We ran HSE03+SOC on Nb in Im-3m and found that its computed bandgap is 0.0 eV. Experimentally, it has a band gap of 0 eV (a metal, no gap).
When orthorhombic Mn<sub>5</sub>As in Cmmm, No. 65 is calculated with DFT (PBEsol) (remark: doubtful), the isotropic aggregate V<sub>P</sub> is 6.224 km/s, the v<sub>t</sub> (polycrystal) is 3.324 km/s and the Debye temperature Θ<sub>D</sub> from the average sound velocity is 494.6 K.
We ran DFT (PBEsol) on scheelite-type calcium wolframate ((001) biaxial strain, ε = +1.5%) (remark: without LO-TO splitting) and found that its highest Γ-point phonon frequency is 901 cm⁻¹. Experiment gives unstrained CaWO4 (scheelite, I41/a) a highest zone-centre phonon of 912 cm⁻¹ (single crystal, Raman, Ag mode).
We ran r2SCAN+D3(BJ) on 4H-SnS2 in P63mc (at 4 GPa) and found that its (V − V<sub>0</sub>)/V<sub>0</sub> is -9.010 %.